Computed values

chromium arsenate (CrAsO₄) (Pnma, no. 62), (1 1 0)-oriented surface, slab: large | the study of adsorption in HSE06+D4 (starting from r2SCAN's structures) | ΔE_ads(OH) at the HSE06-D4 level: 1.28 eV
(0001)-oriented FeAlO₃ surface (R-3, no. 148), slab: large | the study of adsorption in HSE06+D4 (starting from r2SCAN's structures) | ΔE_ads(OH) at the HSE06-D4 level: 1.22 eV